{"formula": "Al2CoTi2", "sg": "I4mm", "case": "neutral Al vacancy defect (4-fold site), 25-atom supercell, referenced to the pure elements", "xc": "LDA", "remark": "doubtful: it includes the strain energy of another functional's geometry", "formation energy E_f [eV]": 3.51}
{"formula": "ZrSc2O", "sg": "Cmmm", "case": "(100) surface, 9.5-Å-thick slab", "xc": "r2SCAN", "DOS near E_F (about ±0.2 eV) [states/eV per atom]": 0.948}
{"formula": "Al5CuCo", "sg": "R3m", "case": "(11-20) surface, 5.6-Å-thick slab", "xc": "PBEsol", "work function [eV]": 4.33}
{"formula": "NbFeGe", "sg": "Pnma", "case": "(010) surface, 7.6 Å film", "xc": "HSE12s", "computed band gap E_g [eV]": 0.00}
{"formula": "TaVMoC2", "sg": "R3m", "xc": "HISS+SOC", "computed band gap E_g [eV]": 0.00}
{"formula": "Co3RuSi8", "sg": "Fmmm", "case": "Ni at the Co position (site 2 of 2), 1 out of 6", "xc": "TM", "DOS near E_F (about ±0.4 eV) [states/eV per atom]": 0.393}
{"formula": "YHBrI", "sg": "P-3m1", "case": "2D sheet, number of layers: 1", "xc": "r2SCAN+rVV10", "remark": "doubtful", "electron affinity χ [eV]": 2.56}
{"formula": "PtZn3", "sg": "Pmmn", "case": "(100) surface, 6.5 Å film", "xc": "PBEsol", "surface formation energy [J m⁻²]": 1.17}
{"formula": "HgCaBr2", "sg": "R-3m", "case": "(11-20) surface, 4.1-Å-thick slab", "xc": "LDA", "electron affinity χ [eV]": 2.69}
{"formula": "K3Cl2I", "sg": "P-3m1", "case": "(11-20) surface, 11.4-Å-thick slab", "xc": "HLE16", "electron affinity χ [eV]": 1.56}
{"formula": "V3Se4", "sg": "C2/m", "xc": "HSE06", "highest spin magnetic moment among all atomic sites [μ_B]": 2.222}
{"formula": "DyLiSe2", "sg": "R-3m", "xc": "HSE06", "DOS near E_F (about ±0.4 eV) [states/eV per atom]": 0.539, "spin polarization near the Fermi level [%]": -98.50, "highest spin magnetic moment among all atomic sites [μ_B]": 4.884}
{"formula": "MgFe6Ge4", "sg": "R-3m", "case": "(0001) surface, 19.5 Å film", "xc": "PBEsol+DMFT", "long-time d-shell moment in the paramagnet (maximum over sites) [μ_B]": 1.938, "maximum instantaneous local moment of a d shell [μ_B]": 2.432, "quasi-particle mass in units of the bare band mass": 4.062}
{"formula": "In12AgMg3", "sg": "P4/mmm", "case": "neutral In vacancy defect (site 1 of 5), 32-atom simulation cell", "xc": "r2SCAN", "average outward displacement of the defect's nearest neighbors [angstrom]": -0.088, "greatest distance moved by any host atom [angstrom]": 0.221}
{"formula": "Cu4PdPt4", "sg": "I4/mmm", "case": "(110) surface, 11.3-Å-thick slab", "xc": "PET-OMAD-S (machine-learned potential)", "surface formation energy [J m⁻²]": 2.05}
{"formula": "Sc5Co4Ga", "sg": "P4/mmm", "case": "(110) surface, 8.8 Å film", "xc": "LDA", "DOS near E_F (about ±0.2 eV) [states/eV per atom]": 0.842, "highest spin magnetic moment among all atomic sites [μ_B]": 0.000}
{"formula": "Ag2Cu2TeO6", "sg": "C2/m", "case": "(010) surface, 13.2 Å film", "xc": "PBEsol", "remark": "not the ground state", "surface formation energy [J m⁻²]": 0.77}
{"formula": "Ga5InP3As3", "sg": "Pmm2", "case": "Si at the As position (site 1 of 2), 1 out of 6", "xc": "PBEsol", "energy of substitution [eV]": 1.35}
{"formula": "Y8Sb3Te4", "sg": "C2/m", "case": "Bi at the Sb position (site 1 of 2), 1 out of 6", "xc": "r2SCAN", "energy of substitution [eV]": 0.71}
{"formula": "Bi2CaO4", "sg": "Fdd2", "case": "(010) surface, 8.9-Å-thick slab", "xc": "HSE12s", "valence band maximum below the vacuum level [eV]": 5.59}
{"formula": "Ca2Ta2O7", "sg": "Fd-3m", "case": "Ni substituting for Ca, 1 in 8", "xc": "r2SCAN", "cell spin magnetic moment [μ_B]": 2, "highest spin magnetic moment among all atomic sites [μ_B]": 1.617}
{"formula": "BaCaCdAsBi", "sg": "Cmc21", "xc": "TM", "remark": "doubtful: it includes the strain energy of another functional's geometry", "E_f [eV/atom]": -0.88}
{"formula": "Zr2Pt2GaBi", "sg": "I-42d", "case": "(110) surface, 6.7 Å film", "xc": "r2SCAN+rVV10", "surface formation energy [J m⁻²]": 1.90}
{"formula": "Mg2SeCl2", "sg": "P-3m1", "xc": "HSE06+D3(BJ)", "computed band gap E_g [eV]": 3.99}
{"formula": "Ir4Mo11Cd", "sg": "I41/amd", "case": "well-separated dopants", "xc": "OFR2", "DOS near E_F (about ±0.4 eV) [states/eV per atom]": 1.067}
{"formula": "MoVSi", "sg": "P-62m", "case": "(10-10) surface, 5.7-Å-thick slab", "xc": "HSE06", "computed band gap E_g [eV]": 0.00}
{"formula": "GaAgPt2", "sg": "P4/mmm", "case": "neutral native Pt interstitial, 32-atom simulation cell", "xc": "r2SCAN", "greatest distance moved by any host atom [angstrom]": 2.060}
{"formula": "Ti5O9", "sg": "P-1", "case": "Mn at the Ti position (site 1 of 6), 1 out of 10", "xc": "r2SCAN", "a-axis lattice constant [angstrom]": 5.582, "unit cell dimension b [angstrom]": 7.123, "lattice constant c [angstrom]": 8.465, "average bond length at the dopant site (6 nearest neighbors) [angstrom]": 2.112, "relative variation of the volume per atom [%]": 0.174}
{"formula": "CuAuBa2", "sg": "Amm2", "xc": "PBEsol", "DOS near E_F (about ±0.2 eV) [states/eV per atom]": 0.724, "average Fermi velocity [10⁵ m/s]": 4.234}
{"formula": "Mg4HgSn3S6Te2", "sg": "I4mm", "xc": "PBEsol", "average volume per atom [A^3/atom]": 23.5}
{"formula": "Sn3AlZr5", "sg": "P63/mcm", "case": "neutral native Sn interstitial, 36-atom simulation cell", "xc": "r2SCAN+rVV10", "DOS near E_F (about ±0.4 eV) [states/eV per atom]": 0.552}
{"formula": "BiKO2", "sg": "C2/c", "case": "Si at the Bi position, 1 out of 8", "xc": "PBEsol", "energy of substitution [eV]": -2.89}